DFT results

[r2SCAN on r2SCAN+rVV10 geometries] OH-containing amorphous SiO2 (OH/Si molar ratio 1/6, cell composition Si36O75H6), reaction Si-O + H2O → Si-OH + H-O of one molecule with one Si-O bond, lowest found in a search over such bonds (remark: the same calculation in r2SCAN+rVV10 missed its lab check on reaction energies; the glass is a bond-switching model): reaction energy (from the free gas and the empty glass, negative if favourable) = -0.69 eV
[rev-vdW-DF2//r2SCAN+rVV10] amorphous Si3N4 with 4.3 NH2 and 4.3 NH per nm², reaction NH2* + BuCCH → C6H9* + NH3 (BuCCH = 1-hexyne), 1.16 nm² cell (remark: not checked against measurements; its edge-sharing tetrahedra may be unusually reactive; one patch of a glass that a learned potential made; the slab has a lower form): reaction energy (from the separated reactants to the adsorbed products) = -0.32 eV, reaction energy (from the separated reactants to the separated products) = 0.00 eV, desorption energy of the gaseous product = 0.32 eV
[optB88-vdW//rev-vdW-DF2] the reaction SiH3OC(CH3)(CHC(CH3)(O))* → SiH2OC(CH3)(CHC(CH3)(O))* + H* on Co(0001) (remark: not checked against measurements; a lower, chelated state may have been missed): reaction energy (each species adsorbed separately) = -1.95 eV
[r2SCAN+rVV10//rev-vdW-DF2] conversion of adsorbed MoHOCl3 and adsorbed hydrogen into adsorbed MoOCl3 and adsorbed H2 on Mo(110) (remark: this method puts whole depositions too far uphill): reaction energy (each species adsorbed separately) = 0.52 eV
[r2SCAN+rVV10//rev-vdW-DF2] conversion of adsorbed CHCCHCHCHCHO and adsorbed oxygen into adsorbed CHCCHCCHCHO and adsorbed OH on Ru(0001) (remark: not checked against measurements): reaction energy (each species adsorbed separately) = 0.40 eV
[RPBE//rev-vdW-DF2] *CH2NH → *CH2N + *H on the Al/Sc-terminated Al3Sc(111) facet (remark: not checked against measurements): reaction energy (each species adsorbed separately) = 0.11 eV
[rev-vdW-DF2] the reaction N(CH3)2* + NH3* → HN(CH3)2* + NH2* on W(110) (remark: not checked against measurements): reaction energy (each species adsorbed separately) = -0.14 eV
[RPBE//rev-vdW-DF2] bond-breaking step CH3CH2OH* → CH3CH2O* + hydrogen adatom on rhodium (111) with a preadsorbed CO density of 9.9 nm⁻², 1.01 nm² cell (remark: not checked against measurements): reaction energy (each species adsorbed separately) = 0.76 eV
[RPBE//rev-vdW-DF2] conversion of surface-bound cyclo[CCH(O)CHCH2CHCH] to cyclo[CCH(O)CHCHCHCH] by O adatoms, with OH* as co-product, on Ir(211) (remark: not checked against measurements): reaction energy (each species adsorbed separately) = -0.20 eV
[HSE06-D3(BJ)//r2SCAN+rVV10] Si(100)-(2×1):F with one F per dimer atom, etch step (*Si)2CF2 + F2(g) → (*Si)CF3 + *SiF (F2 breaking the C-Si back bond; once the site has reacted with 1 F2; C in place of the reacting Si atom), 1.18 nm² cell (remark: not checked against measurements): reaction energy (from the separated reactants to the product) = -5.83 eV, reaction energy (from the separated reactants to the product, at the best site found) = -6.34 eV
[rev-vdW-DF2] the reaction CH* → C* + H* on Si-terminated Mo5Si3(110) (remark: not checked against measurements): reaction energy (each species adsorbed separately) = 0.64 eV
[optB88-vdW//rev-vdW-DF2] reaction H2* + Cl* → HCl* + H* on Si-terminated MnP-type RhSi(011) (axes b < a < c) (remark: not checked against measurements): reaction energy (each species adsorbed separately) = 0.82 eV
[r2SCAN+rVV10//rev-vdW-DF2] the reaction AlH(acac)* → Al(acac)* + H* on Al/Rh-terminated RhAl(110), acac: acetylacetonate (remark: this method puts whole depositions too far uphill): reaction energy (each species adsorbed separately) = 0.00 eV
[rev-vdW-DF2//r2SCAN+rVV10] Si0.5Ge0.5(100)-(2×1) with one Cl per dimer atom, etch step (*Ge)(*Si)SiCl2 + HCl(g) → (*Si)SiCl3 + *GeH (HCl breaking the Si-Ge back bond; once the site has reacted with 1 HCl), 1.22 nm² cell (remark: not checked against measurements; includes the strain of a crowded layer; one random arrangement of the alloy; other bonds change too): reaction energy (from the separated reactants to the product) = 0.61 eV
[r2SCAN+rVV10//rev-vdW-DF2] the reaction Hdmap* → dmap* + H* on Ni/Si-terminated NiSi(111), Hdmap: 1-dimethylamino-2-propanol, dmap: 1-dimethylamino-2-propoxide (remark: not checked against measurements): reaction energy (each species adsorbed separately) = -1.60 eV
[rev-vdW-DF2//r2SCAN+rVV10] pristine Cu(111), reaction RuO4 → RuO3* + O* at a full inhibitor layer of hexafluoroacetylacetone (enol) (bound by Hhfac → C5HO2F6* + ½ H2; 2.7 per nm²), 1.48 nm² cell (remark: not checked against measurements; the inhibitors move aside, over an unknown barrier): reaction energy (from the separated reactants to the adsorbed products) = -1.59 eV